Simulation summary

At the r²SCAN+U+rVV10 level, KVAsI6 (P312) shows a mean V spin magnetic moment including the spin polarization it induces of 3 Bohr magnetons. At the r²SCAN+U level, Cs$_2$TiF$_5$ (Pmmm, #47) shows a mean Ti spin magnetic moment including the spin polarization it induces of 1 Bohr magnetons.